DFT results

monoclinic Sn2SbTeSe3 [C2] was studied in SevenNet-0 (machine-learned potential), where its E_form equals -0.31 eV atom⁻¹.
tetragonal ZrMn2P2 [I4/mmm] was studied in RPA@r²SCAN (remark: doubtful: it includes the strain energy of another functional's geometry), where its E_form equals -0.81 eV atom⁻¹.
Within TM, ZrAg5 [P4/mmm] (remark: doubtful: it includes the strain energy of another functional's geometry) is found to have an E_form of 0.01 eV atom⁻¹.
Ta2MoRu8Ni [P3m1] was studied in SOGGA (remark: doubtful: it includes the strain energy of another functional's geometry), where its E_form equals 0.11 eV atom⁻¹.